Calculated properties

Formula  Space group  System  Theory  Remark  Result
Pd$_{5}$Ni(10$\bar{1}$0) surface  R32  film thickness 8.1 Å  r2SCAN  -  mean nearest-neighbour (NN) spacing 2.588 Å; vertical distance between the film's topmost and bottommost nuclei 6.756 Å; minimum distance between any two atoms 2.463 Å
Ti$_{6}$C$_{2}$N(001) surface  P4$_{2}$/mnm  film thickness 9.2 Å  r2SCAN  -  mean nearest-neighbour (NN) spacing 2.047 Å; vertical distance between the film's topmost and bottommost nuclei 7.617 Å; minimum distance between any two atoms 1.959 Å
Cu3Al  P63/mmc  (0001) surface, 8.4 Å film  r2SCAN  -  mean nearest-neighbour (NN) spacing 2.558 Å; vertical distance between the film's topmost and bottommost nuclei 6.461 Å; minimum distance between any two atoms 2.554 Å
TiPd$_{4}$(110) surface  I4/m  film thickness 8.7 Å  r2SCAN  -  mean nearest-neighbour (NN) spacing 2.669 Å; vertical distance between the film's topmost and bottommost nuclei 7.594 Å; minimum distance between any two atoms 2.640 Å
YNi2Ga  P63/mmc  (10-10) surface, 10.6 Å film  r2SCAN  -  mean nearest-neighbour (NN) spacing 2.477 Å; vertical distance between the film's topmost and bottommost nuclei 9.033 Å; minimum distance between any two atoms 2.395 Å
VHfNbC3  P3m1  (11-20) surface, 6.2 Å film  r2SCAN  -  mean nearest-neighbour (NN) spacing 2.032 Å; vertical distance between the film's topmost and bottommost nuclei 4.806 Å; minimum distance between any two atoms 1.903 Å
SrCuNiF$_{6}$(100) surface  C2  film thickness 5.4 Å  HSE06  -  mean nearest-neighbour (NN) spacing 1.949 Å; vertical distance between the film's topmost and bottommost nuclei 4.421 Å; minimum distance between any two atoms 1.829 Å
CaSc$_{4}$Zn$_{5}$(110) surface  P4/mmm  film thickness 4.7 Å  r2SCAN  -  mean nearest-neighbour (NN) spacing 2.787 Å; vertical distance between the film's topmost and bottommost nuclei 3.112 Å; minimum distance between any two atoms 2.676 Å
low-temperature orthorhombic NaCN(001) surface  Pmmn  film thickness 9.7 Å  HSE06  -  mean nearest-neighbour (NN) spacing 1.583 Å; vertical distance between the film's topmost and bottommost nuclei 8.294 Å; minimum distance between any two atoms 1.164 Å
Sc4Au2CuGa  R-3m  (11-20) surface, 11.7 Å film  r2SCAN  -  mean nearest-neighbour (NN) spacing 2.800 Å; vertical distance between the film's topmost and bottommost nuclei 9.977 Å; minimum distance between any two atoms 2.699 Å
Cs$_{2}$TeO$_{2}$F$_{4}$(010) surface  C2/m  film thickness 6.3 Å  HSE06  -  mean nearest-neighbour (NN) spacing 2.113 Å; vertical distance between the film's topmost and bottommost nuclei 5.056 Å; minimum distance between any two atoms 1.800 Å
Pd$_{2}$Zn$_{5}$(100) surface  P4/mbm  film thickness 8.7 Å  r2SCAN  -  mean nearest-neighbour (NN) spacing 2.543 Å; vertical distance between the film's topmost and bottommost nuclei 8.005 Å; minimum distance between any two atoms 2.478 Å
LaSbO4  I41/a  (001) surface, 11.6 Å film  HSE06  -  mean nearest-neighbour (NN) spacing 1.980 Å; vertical distance between the film's topmost and bottommost nuclei 10.65 Å; minimum distance between any two atoms 1.875 Å
MgZn3Te4  P3m1  (11-20) surface, 6.5 Å film  HSE06  -  mean nearest-neighbour (NN) spacing 2.626 Å; vertical distance between the film's topmost and bottommost nuclei 4.923 Å; minimum distance between any two atoms 2.581 Å
NiAuIn2  P-3m1  (11-20) surface, 8.3 Å film  r2SCAN  -  mean nearest-neighbour (NN) spacing 2.581 Å; vertical distance between the film's topmost and bottommost nuclei 6.156 Å; minimum distance between any two atoms 2.557 Å
La$_{4}$AgIn(110) surface  P4/mmm  film thickness 5.5 Å  r2SCAN  -  mean nearest-neighbour (NN) spacing 3.186 Å; vertical distance between the film's topmost and bottommost nuclei 3.302 Å; minimum distance between any two atoms 3.079 Å
PbCd$_{2}$STe$_{2}$(11$\bar{2}$0) surface  P3m1  film thickness 11.7 Å  HSE06  -  mean nearest-neighbour (NN) spacing 2.701 Å; vertical distance between the film's topmost and bottommost nuclei 9.671 Å; minimum distance between any two atoms 2.504 Å
Cu$_{8}$P(100) surface  I4/mmm  film thickness 15.1 Å  r2SCAN  -  mean nearest-neighbour (NN) spacing 2.452 Å; vertical distance between the film's topmost and bottommost nuclei 13.75 Å; minimum distance between any two atoms 2.291 Å
Ba4SnP  P4/mmm  (101) surface, 18.2 Å film  r2SCAN  -  mean nearest-neighbour (NN) spacing 3.404 Å; vertical distance between the film's topmost and bottommost nuclei 16.57 Å; minimum distance between any two atoms 3.333 Å
HfTa$_{2}$Nb$_{2}$(0001) surface  R$\bar{3}$m  film thickness 9.5 Å  r2SCAN  -  mean nearest-neighbour (NN) spacing 2.759 Å; vertical distance between the film's topmost and bottommost nuclei 7.883 Å; minimum distance between any two atoms 2.625 Å
ScHfCo$_{2}$(110) surface  P4/mmm  film thickness 6.6 Å  r2SCAN  -  mean nearest-neighbour (NN) spacing 2.645 Å; vertical distance between the film's topmost and bottommost nuclei 4.509 Å; minimum distance between any two atoms 2.585 Å
Ni$_{4}$CuSe$_{8}$(001) surface  F$\bar{4}$3m  film thickness 9.9 Å  r2SCAN  -  mean nearest-neighbour (NN) spacing 2.351 Å; vertical distance between the film's topmost and bottommost nuclei 7.733 Å; minimum distance between any two atoms 2.323 Å
Sc6FeSe2  P-62m  (10-10) surface, 19.0 Å film  r2SCAN  doubtful: the cells may differ in a second way, such as a distortion that only some of them made, so their differences needn't come from the stated change  mean nearest-neighbour (NN) spacing 2.704 Å; minimum distance between any two atoms 2.475 Å
MnFe2PdNi2  -  (110) film, about 7 Å thick (on the ordered crystal's own axes), with Co for the outermost Mn  PBEsol  -  mean nearest-neighbour (NN) spacing 2.410 Å; distance between the outermost atomic planes 5.782 Å; substituent–host nearest-neighbor distance in the film 2.411 Å